Computed values

Compound & Space group & Case & Theory & Remark & Result \\
\hline
the reaction SiI3N(C(CH3)(NCH(CH3)2))(CH(CH3)2)* → iPr-amd* + SiI3* on Ni/Si-terminated NiSi(010) (axes b < a < c) & - & iPr-amd: N,N'-diisopropylacetamidinate & harmonic transition-state theory on r²SCAN+rVV10//rev-vdW-DF2 & the same calculation in rev-vdW-DF2 missed its lab check on barriers; the surface itself rearranges; a lower path, on which other bonds change too, may exist; only an estimate, as no saddle converged; further bonds break past the saddle & log10 of the reaction probability per gas-surface collision at 300 °C -2.6 \\
O vacancy with added 2 H near the interface of SiO2 on the polar faces of 4H-SiC (model 3) & - & 0.8 Å from interface 1 on the amorphous SiO$_{2}$ side, Si-face (0001) 4H-SiC/SiO$_{2}$ interface & TASK & one site in one model; one charge is only metastable; the same calculation in HSE06 missed its lab check & E$_{t}$ − E$_{v}$ (+1/0), 4H-SiC -0.24 eV; E$_{t}$ − E$_{v}$ (0/-1), 4H-SiC 3.27 eV \\
hexagonal lanthanum sesquioxide & - & F–Hf complex (F$_{O}$–Hf$_{La}$), charge -1, spin 1/2, on the O site with 6 La at a mean 2.73 Å, about C1 symmetry, nucleus: F with 5 La at 2.59 to 2.95 Å and 2 O at 2.92 to 2.97 Å, part of the defect, 2.76 Å from the atom with the most spin & HSE06 & the cell is far too small for this state; in a test radical the isotropic part was over 25% off the all-electron value & smallest-magnitude principal value of the ¹⁹F hyperfine tensor 5.59 MHz; principal fluorine-19 hyperfine coupling of intermediate magnitude 6.15 MHz; largest-magnitude principal value of the ¹⁹F hyperfine tensor 7.80 MHz; core spin-polarization component of the ¹⁹F isotropic HFCC 0.15 MHz \\
aqueous conversion of [Ti(HPO4)2(OH)2(H2O)]²⁻ (distorted octahedral, singlet, ligand bound by 3 phosphoryl O, protonated at phosphoryl O ×2) to [Ti(HPO4)2(OH)2]²⁻ (octahedral, singlet, ligand bound by 4 phosphoryl O, protonated at phosphoryl O ×2) & - & balanced by liquid water; ligand, in any protonation state: phosphate & r²SCAN-D4/SMD//B3LYP-D4 with no outer waters & not checked against measurements & standard ΔG at 25 °C -5.8 kJ mol⁻¹ \\
one H atom captured in an O vacancy in a-InGaSnO_x (In:Ga:Sn = 4:1:1) & - & - & DD-PBE0 & a learned potential made the glass; not checked against measurements; in r2SCAN it would probably ionise first at some sites & standard deviation over sites of the lowest single-hop barrier, charge +1, from H on metal to a hydroxyl 0.26 eV; standard deviation over sites of the lowest single-hop migration barrier for H moving between metal atoms, charge state +1 0.50 eV \\
cubic Cu (copper) & Fm-3m & under (111)[1-10] shear, all other stress components relaxed & r²SCAN & this method missed its lab check & τ$_{ideal}$ (true shear stress, first peak) 2.82 GPa; ideal-strength-to-shear-modulus ratio 0.075 \\
O vacancy with Mg in place of Hf beside it near the interface of amorphous HfO2 on amorphous In2O3 & - & within non-crystalline In$_{2}$O$_{3}$, 0.6 Å from interface no. 1 & r²SCAN & one site in one model; one charge is only metastable; the glass itself may hold the carrier; a nearby site is lower; a lower state of another sort isn't counted; the same calculation in HSE06 missed its lab check & (0/-2) charge transition level above the a-In$_{2}$O$_{3}$ VBM 1.93 eV \\
the gas-phase oxidative addition Rh(acac) + HF → RhH(acac)F & - & acac: acetylacetonate & ωB97X-D3(BJ) & - & F–H bond length (reacting bond, second reactant) 0.93 Å; BO_Mayer(F–H) of the reacting bond in reactant 2 0.97; Hirshfeld charge on F in the second reactant -0.22 e \\
GaN (gallium mononitride) & - & Mn–vacancy complex (Mn$_{Ga}$–Va$_{Ga}$), charge -2, spin 3/2, about Cs symmetry, nucleus: N with 1 Mn at 1.72 Å and 2 Ga at 1.94 Å, 1.72 Å from the atom with the most spin & HSE06 & may be spin-contaminated & ¹⁴N A-tensor eigenvalue of smallest magnitude -1.91 MHz; intermediate-magnitude principal value of the ¹⁴N hyperfine tensor -8.83 MHz; ¹⁴N HFC tensor principal value of greatest magnitude -18.3 MHz; core contribution to A$_{iso}$(¹⁴N) 6.71 MHz \\
protonolysis reaction IrF$_{6}$(g) + CH$_{3}$SH(g) → Ir(CH$_{3}$S)F$_{5}$(g) + HF(g) & - & - & ωB97X-D3(BJ) & spin-contaminated; a ground state's spin is unsure & distance between the newly bonded Ir and S atoms in the first product 2.30 Å; Ir–S Mayer bond order in the first product (new bond) 0.83; Hirshfeld charge of Ir in the first product 0.62 e \\
amorphous ternary oxide containing indium and gallium in a mole ratio of 2 to 1 & - & In atom (bonded to 5 O; to 4 O without the defect; 3.37 Å from the defect) at interstitial H (charge -1; as H on metal; nearest metals In at 1.7 Å, In at 2.7 Å, In at 2.9 Å, In at 3.3 Å and In at 3.4 Å) & r²SCAN & such values missed their lab check, which had only other elements; a learned potential made the glass; usually not the lowest form at this charge; includes a lasting rearrangement of the glass; the sign means little, as η is near 1 & ¹¹⁵In C_Q 155 MHz; EFG asymmetry parameter η 0.99 \\
aluminum vacancy with incorporated hydrogen near the interface between amorphous Al$_{2}$O$_{3}$ and the amorphous InGaZnO$_{4}$ beneath it & - & within non-crystalline Al$_{2}$O$_{3}$, 1.8 Å from interface no. 1 & HSE06 & one site in one model; the passivant doesn't stay bonded at the defect; its depth differs with its charge; this method missed its lab check & (0/-2) charge transition level above the a-InGaZnO$_{4}$ VBM 1.34 eV \\
amorphous WO3 & - & reaction W-O + H2S → W-SH + H-O of one molecule with one W-O bond, at one 1.93 Å bond picked as typical, with the attacked W bonded to 6 O, and the leaving O to 2 W at an angle of 109° to the bond & r²SCAN+rVV10 & this method missed its lab check on reaction energies; a learned potential made the glass; its cells are open ones, with large voids; the search is unsure in glasses with a metal; the attacked bond doesn't fully break & reaction free energy (25 °C, 1 bar of each gas) 0.69 eV; reaction free energy (400 °C, 1 bar of each gas) 1.33 eV; reaction free energy (900 °C, 1 bar of each gas) 2.13 eV \\
reaction Ru(C6H6)(tmm)* → Ru(tmm)* + C6H6* on Ru(0001) precovered with 7.5 NH per nm² & - & 1.59 nm² cell, tmm: trimethylenemethane & harmonic transition-state theory on optB88-vdW//rev-vdW-DF2 & the same calculation in rev-vdW-DF2 missed its lab check on clean surfaces' barriers; the layer has a lower arrangement that the search missed; the path may rise further; only an estimate, as no saddle converged; may be too fast, as any rise to the separated fragments isn't counted & log10 of the forward rate constant in s⁻¹ at 200 °C 2.5; log10 of the forward rate constant in s⁻¹ at 300 °C 4.2; log10 of the forward rate constant in s⁻¹ at 400 °C 5.5 \\
reaction AlH2(EtCp)* → AlH2* + (EtCp)* on Al-terminated Ni2Al3(10-11) & - & - & harmonic transition-state theory on RPBE//rev-vdW-DF2 & - & log10 of the reverse reaction rate per site in s⁻¹ at unit coverages and 300 °C 4.6; log10 of the reaction probability per gas-surface collision at 300 °C -0.4 \\
4H-carborundum & - & Be–Mg complex (Be$_{Si}$–Mg$_{Si}$), 4H polytype, charge 0, spin 1, on the hexagonal site of Si and the hexagonal site of Si, about C1 symmetry, nucleus: C with 3 Si at 1.85 to 1.87 Å and 1 Mg at 2.13 Å, with the most spin, mean of 2 alike & HSE06 & may be spin-contaminated & ¹³C hyperfine A-tensor eigenvalue closest to zero -1.90 MHz; principal ¹³C hyperfine coupling constant of intermediate magnitude -3.02 MHz; ¹³C hyperfine tensor eigenvalue with the largest absolute value 64.8 MHz; core-polarization contribution to the ¹³C isotropic hyperfine coupling constant -26.7 MHz \\
one Cd atom on free-standing monolayer 1H-MoSe2 with two neighbouring empty Se columns & - & at the transition state for passing through & r²SCAN+rVV10 & - & vertical distance from the sheet midplane 4.45 Å; Q$_{B}$(Cd) 0.12 e; Cd magnetic moment (Hirshfeld) 0.00 Bohr magnetons; total spin moment of the cell 0.0 Bohr magnetons; nearest-neighbour Cd–Se distance 3.30 Å; sheet deformation energy 0.00 eV \\
amorphous SiO2 with 4.1 OH per nm² & - & gain peak (mostly the symmetric C-H stretch of CH3 bonded to O) in the infrared difference spectrum (after less before, reacting groups only, field normal to the surface, 20 cm-1 line width) of the step O-H* + Si(nPr)(OMe)3 → O-Si(OMe)3* + C3H8, 1.5 nm² cell & r²SCAN+rVV10 & such values missed their lab check in r2SCAN+rVV10; one small patch, and a learned potential made the glass; the product may have lower forms & wave number (harmonic) 3015 cm⁻¹ \\
SiH$_{3}$Br* → SiH$_{3}$* + Br* on Si-terminated HfSi(210) (b < c < a) & - & - & harmonic transition-state theory on r²SCAN+rVV10//rev-vdW-DF2 & the same calculation in rev-vdW-DF2 missed its lab check on barriers; it probably has a faster way to split & log10 of the forward rate constant in s⁻¹ at 200 °C 6.9; log10 of the forward rate constant in s⁻¹ at 300 °C 7.9; log10 of the forward rate constant in s⁻¹ at 400 °C 8.7; log10 of the reverse reaction rate per site in s⁻¹ at unit coverages and 300 °C 4.6; log10 of the reaction probability per gas-surface collision at 300 °C 0.0 \\
tetragonal WSi$_{2}$ (tungsten silicide) & I4/mmm & He trapped at a vacancy of Si, 9 Si and 5 W around the helium atom & PBEsol on rescaled r²SCAN geometries & not checked against measurements & binding energy of interstitial helium to the vacancy excluding ZPE (positive for attraction) 3.53 eV; trapping energy of interstitial helium at the vacancy (positive if trapping is favourable, including r2SCAN zero-point energy) 3.58 eV \\
orthorhombic TiSi$_{2}$ (titanium disilicide) & Cmcm & W atom occupying a Ti lattice site, chemical potentials bounded by the elemental phases or spontaneous vacancy formation, competing compounds not considered & r²SCAN & not checked against measurements & solution energy of W under Ti-rich conditions, relative to bulk W 1.66 eV; solution energy of W under Si-rich conditions, relative to bulk W 0.25 eV \\
cubic Pt (platinum) & Fm-3m & tensile axis ∥ [100], all other σ$_{ij}$ = 0 & r²SCAN & a lower, probably false magnetic state was set aside & effective elastic modulus of the slowest sound wave at tensile strain ε = 5% 6.3 GPa \\
AlN (aluminium nitride) & - & Mg atom occupying an Al lattice site, spin state with total moment 1 μB for defect charge 0 and 0 μB for defect charge -1 & r²SCAN & from an extrapolated curve; such barriers missed their lab check, and real ones can be far lower & classical barrier for hole capture at charge state -1 (configuration-coordinate diagram) 0.01 eV; E$_{b}$ (Marcus), hole capture, q = -1 0.01 eV \\
SnO$_{2}$ (amorphous) & - & one H2 molecule, at one cell's bottleneck, in a ring of 4 Sn and 4 O atoms, centred 1.57 Å from the nearest atom of the undisturbed glass, closest contact H to O 1.82 Å & r²SCAN+rVV10 & not checked against measurements; a learned potential made the glass; bonds of the glass change; for the intact gas, which may also react with the glass & permeation barrier (highest point on the lowest-barrier path through the glass, relative to the free gas) 1.97 eV; diffusion energy barrier ΔE$_{diff}$ (top of the easiest pathway through the glass, with the lowest-energy site as zero) 1.76 eV; change in the permeation barrier due to zero-point motion 0.19 eV \\